Simulation summary

| formula | space group | case | theory | enthalpy of formation [eV per atom] |
|---|---|---|---|---|
| Cu3AsS1.5Se2.5 | No. 121 | random-alloy phase | r²SCAN | -0.22 |